Computed values

ZrMnAl [Imma] / DFT (r2SCAN) / interband ε2 (0.5 eV): 59 / interband ε2 (0.75 eV): 43 / interband ε2 (1 eV): 34 / interband ε2 (1.25 eV): 27 / interband ε2 (1.5 eV): 22 / interband ε2 (2 eV): 17
Mn3Ti3Te2O16 [Cm] / r2SCAN+U shifted to the HSE06 gap / refractive index at long wavelengths: 2.14 / electronic permittivity: 4.56 / refractive index at 589 nm: 2.23 / birefringence at long wavelengths: 0.203 / birefringence at 589 nm: 0.220 / onset of direct absorption at 1 per μm: 1.78 eV
CaPd6Au2 [P42/mnm] / DFT (r2SCAN) / theoretical band gap with spin-orbit coupling: 0.00 eV
Y3PdCu2 [Cmmm] / DFT (r2SCAN) / mean Bader basin volume (Y): 16.3 Å³ / mean Bader basin volume (Pd): 28.1 Å³ / mean Bader basin volume (Cu): 24.5 Å³
Mn3Fe2V(PO4)6 [P1] / r2SCAN+U / bulk modulus: 138 GPa
Rh4CuZn5 [P4/mmm] / DFT (r2SCAN) / field gradient Vzz (Cu): -4.11 ×10²¹ V/m² / field gradient's asymmetry (Cu): 0.00 / quadrupole coupling size (Cu): 21.9 MHz / highest NQR line (Cu): 10.9 MHz
Y4ZrAl5 [P4/mmm] / DFT (r2SCAN) / energy of formation: -0.42 eV/atom
YFeSi2 [P2_1/m] / DFT (r2SCAN) / field gradient Vzz (Y): 2.37 ×10²¹ V/m² / field gradient's asymmetry (Y): 0.42 / field gradient Vzz (Fe): 3.31 ×10²¹ V/m² / field gradient's asymmetry (Fe): 0.80